{"formula": "TiZrBa2O6", "sg": "#123", "xc": "WC", "computed Eg (direct) [eV]": 2.343}